Computed values

Compound & Symmetry & Functional & Result \\
\hline
CoRuS4 & P21/c, #14 & r2SCAN & cobalt 3d density of states at the Fermi energy per eV per cobalt atom 0.17; ruthenium 4d density of states at the Fermi energy per eV per ruthenium atom 0.050; sulfur 3p density of states at the Fermi energy per eV per sulfur atom 0.045 \\
Mg5PdAu6 & Immm, #71 & r2SCAN & E_form -0.56 eV atom⁻¹ \\
Sc2Ti3TaN6 & C2/m, #12 & r2SCAN & minimum titanium–nitrogen bond distance d_min 2.14 Å; minimum tantalum–nitrogen bond distance d_min 2.17 Å; minimum scandium–nitrogen bond distance d_min 2.19 Å \\
In2CrS4 & Imma, #74 & r2SCAN & density of states at the Fermi level 0.079 per eV per atom \\
Mg2NiRh & P4/mmm, #123 & r2SCAN & imaginary part of the dielectric constant due to interband transitions at 0.5 eV 54; imaginary part of the dielectric constant due to interband transitions at 0.75 eV 36; imaginary part of the dielectric constant due to interband transitions at 1 eV 31; imaginary part of the dielectric constant due to interband transitions at 1.25 eV 27; imaginary part of the dielectric constant due to interband transitions at 1.5 eV 24; imaginary part of the dielectric constant due to interband transitions at 2 eV 16 \\
LaOTeSe2 & P4/nmm, #129 & r2SCAN & shear modulus 29.3 GPa; elastic modulus (E) 76.3 GPa; Poisson's ratio σ 0.30; density 6.10 g/cm^3; K 61.9 GPa; universal elastic anisotropy index 1.0 \\
RaHf(AsO4)2 & C2/m, #12 & r2SCAN & n-type DOS effective mass 0.47 m_e; N_c at room temperature 8.1e+18 cm⁻³; energy separation between the two lowest conduction bands 0.88 eV; hole effective mass m_p* 3.4 m_e; valence-band density-of-states effective mass 6.9 m_e; effective density of states for holes at room temperature 4.5e+20 cm⁻³ \\
Pr2Te4O11 & C2/c & r2SCAN & electron effective mass m_e* at 14° from c 1.0 m_e; effective electron mass in the b direction 3.4 m_e; effective mass of electrons at an angle of 14° to the normal of the (100) plane 4.0 m_e \\
ordered MgIn0.5Ga0.5 & P4/mmm, #123 & r2SCAN & reflectivity at 450 nm 81 %; reflectivity at 550 nm 78 %; reflectivity at 633 nm 70 %; reflectivity at 650 nm 70 % \\
CaNi3AgB & P6/mmm, #191 & r2SCAN & average Bader volume of Ca 12.8 Å³; average Bader volume of Ni 13.9 Å³; average Bader volume of Ag 19.1 Å³; average Bader volume of B 7.8 Å³ \\
Mg4PdIn & I4/mcm, #140 & r2SCAN & Re(ε) at 633 nm -22; imaginary permittivity ε″ at 633 nm 12 \\
MnTeBr & Pmmn, #59 & r²SCAN+rVV10 & DOS(E_F) (with SOC) 0.43 per eV per atom \\
ScTaIr6 & P4/mmm, #123 & r2SCAN & imaginary part of the dielectric constant due to interband transitions at 0.5 eV 50; imaginary part of the dielectric constant due to interband transitions at 0.75 eV 31; imaginary part of the dielectric constant due to interband transitions at 1 eV 32; imaginary part of the dielectric constant due to interband transitions at 1.25 eV 42; imaginary part of the dielectric constant due to interband transitions at 1.5 eV 24; imaginary part of the dielectric constant due to interband transitions at 2 eV 22 \\
ScHf5Co6 & Cmmm & r2SCAN & bare plasma frequency ω_pl 3.92 eV; RMS Fermi velocity 5.11 ×10⁵ m/s; λ × ρ_0 17.2 ×10⁻¹⁶ Ω m²; lowest plasma frequency ω_p 3.74 eV; ω_p,max 4.09 eV; resistivity–mean free path product along the best axis 16.0 ×10⁻¹⁶ Ω m² \\
BiSnMoO6 & P42nm, #102 & r²SCAN+U & absolute local spin moment on Mo including SOC 0.54 Bohr magnetons; total spin magnetic moment with spin-orbit coupling 0.99 μB per formula unit \\
ordered Ba0.6Sr0.4 & R-3m, #166 & r2SCAN & shear modulus 4.2 GPa; elastic modulus (E) 11.0 GPa; Poisson's ratio σ 0.30; density 3.03 g/cm^3; K 9.3 GPa; universal elastic anisotropy index 8.1 \\